Calculated properties

| formula | symmetry | case | method | remark | result |
|---|---|---|---|---|---|
| HfTe | P4/nmm | Bi-on-Hf substitution, site fraction 1/16 | HSE06+D3(BJ) | doubtful: it relaxed to a cell whose proportions differ from the given one's by over 8% | average DOS within approximately ±0.4 eV of the Fermi level 0.384 states/eV per atom |
| Mo4Nb3Ti | Pmmm | - | vdW-DF-cx | - | average DOS within approximately ±0.4 eV of the Fermi level 0.968 states/eV per atom |
| NbTaTi2C4 | I4/mmm | neutral C vacancy (next to 1 Nb, 1 Ta and 4 Ti), simulation box of 32 atoms | rev-vdW-DF2 | - | average DOS within approximately ±0.4 eV of the Fermi level 0.316 states/eV per atom |
| AlZn3Pd4Sr2 | P-4m2 | Tl-on-Al substitution, site fraction 1/4 | r²SCAN+SOC | - | average DOS within approximately ±0.4 eV of the Fermi level 0.395 states/eV per atom |
| NiRu2V | P4/mmm | - | r²SCAN+rVV10 | - | average DOS within approximately ±0.4 eV of the Fermi level 0.769 states/eV per atom |
| Cu4ScP2 | P42/mnm | neutral Cu on the Sc site, simulation box of 28 atoms | GAM | - | average DOS within approximately ±0.4 eV of the Fermi level 0.265 states/eV per atom |
| Al4Ni2Mn | R-3m | Ag-on-Ni substitution, site fraction 1/8 | PBEsol | - | average DOS within approximately ±0.4 eV of the Fermi level 0.548 states/eV per atom; spin polarisation near the Fermi level -47.13 %; total spin magnetic moment of the cell 5.905 Bohr magnetons; maximum spin magnetic moment on a single atom 1.965 Bohr magnetons |
| IrPtPd2Ge4 | Pm | - | mBEEF | - | average DOS within approximately ±0.4 eV of the Fermi level 0.287 states/eV per atom |
| GaIrV6 | Pm-3 | Ge-on-Ga substitution, site fraction 1/4 | PBEsol | - | average DOS within approximately ±0.4 eV of the Fermi level 0.993 states/eV per atom |
| TiNiGe | P31m | neutral Ge vacancy (next to 6 Ni and 3 Ti), 27-atom cell | M11-L | - | average DOS within approximately ±0.4 eV of the Fermi level 0.762 states/eV per atom |
| ordered Fe3Ga0.2Al0.8 | P4/mmm | Os-on-Fe substitution (site 3 of 6), with 3.33% osmium | BEEF-vdW | - | average DOS within approximately ±0.4 eV of the Fermi level 0.642 states/eV per atom; spin polarisation near the Fermi level -38.44 %; total spin magnetic moment of the cell 68.55 Bohr magnetons; maximum spin magnetic moment on a single atom 2.495 Bohr magnetons |
| Pd13Si2 | P-1 | - | r²SCAN | - | average DOS within approximately ±0.4 eV of the Fermi level 0.771 states/eV per atom |
| Ti2PSb | P63/mmc | Cd substituting for Sb, 25% Cd | MS-B86bl | - | average DOS within approximately ±0.4 eV of the Fermi level 0.557 states/eV per atom |
| GaRhLi2 | F-43m | - | HSE06 | - | average DOS within approximately ±0.4 eV of the Fermi level 0.254 states/eV per atom |
| InSc2MgN | P4/mmm | C-on-N substitution, site fraction 1/8 | HSE06 | - | average DOS within approximately ±0.4 eV of the Fermi level 0.169 states/eV per atom |
| Sn2Mn2Cu | P2/c | Sb-on-Sn substitution (6-fold site), site fraction 1/12 | r²SCAN+rVV10 | - | average DOS within approximately ±0.4 eV of the Fermi level 0.521 states/eV per atom; spin polarisation near the Fermi level -27.24 %; total spin magnetic moment of the cell 38.79 Bohr magnetons; maximum spin magnetic moment on a single atom 3.605 Bohr magnetons |
| Ca2MgCu3Sn4 | C222 | - | r²SCAN+SOC | - | average DOS within approximately ±0.4 eV of the Fermi level 0.347 states/eV per atom |
| Al6IrSi2 | P31m | - | LDA | doubtful | average DOS within approximately ±0.4 eV of the Fermi level 0.272 states/eV per atom |
| Pt3S2Se2Te2 | P3m1 | neutral S vacancy (site 1 of 2), simulation box of 36 atoms | r²SCAN | - | average DOS within approximately ±0.4 eV of the Fermi level 0.320 states/eV per atom |
| InAg2Se2S | Cc | Cd-on-In substitution, site fraction 1/6 | N12 | - | average DOS within approximately ±0.4 eV of the Fermi level 0.595 states/eV per atom |
| PdAuIn4 | P4/mmm | neutral B interstitial, 24-atom cell | PBEsol | - | average DOS within approximately ±0.4 eV of the Fermi level 0.323 states/eV per atom |
| Hf3C2Sn | P63/mmc | - | PBEsol | - | average DOS within approximately ±0.4 eV of the Fermi level 0.242 states/eV per atom |
| Mo3Zr3N4 | R32 | neutral N interstitial, simulation box of 40 atoms | optB88-vdW | - | average DOS within approximately ±0.4 eV of the Fermi level 0.502 states/eV per atom |
| Pt4Sr2Si3 | C2 | neutral Pt on the Si site (5-fold site), simulation box of 36 atoms | HISS | - | average DOS within approximately ±0.4 eV of the Fermi level 0.372 states/eV per atom |
| Bi2RuZr6 | P31m | - | HSEsol | - | average DOS within approximately ±0.4 eV of the Fermi level 0.691 states/eV per atom |
| ordered BaIn0.5Ga3.5 | P-4m2 | neutral Ba vacancy, simulation box of 30 atoms | HISS | - | average DOS within approximately ±0.4 eV of the Fermi level 0.253 states/eV per atom |
| Ca8As5S | I-4 | - | HSE06 | - | average DOS within approximately ±0.4 eV of the Fermi level 0.407 states/eV per atom |
| HfAuCu4 | F-43m | Nb substituting for Hf, 1 in 4 | HSE06 | - | average DOS within approximately ±0.4 eV of the Fermi level 0.346 states/eV per atom |
| Sn4CdZnCu6O12 | I4mm | - | r²SCAN+rVV10 | - | average DOS within approximately ±0.4 eV of the Fermi level 0.337 states/eV per atom |
| AgPd2Mg | P4/mmm | neutral Ag vacancy, simulation box of 32 atoms | r²SCAN+rVV10+SOC | - | average DOS within approximately ±0.4 eV of the Fermi level 0.312 states/eV per atom |
| Sn3La5O | P63/mcm | Mn-on-Sn substitution, site fraction 1/12 | r²SCAN | - | average DOS within approximately ±0.4 eV of the Fermi level 0.593 states/eV per atom; spin polarisation near the Fermi level -6.44 %; total spin magnetic moment of the cell 0.450 Bohr magnetons; maximum spin magnetic moment on a single atom 3.780 Bohr magnetons |
| Al5Cr2V2 | Immm | - | LDA | - | average DOS within approximately ±0.4 eV of the Fermi level 0.926 states/eV per atom; spin polarisation near the Fermi level 1.70 %; maximum spin magnetic moment on a single atom 0.781 Bohr magnetons |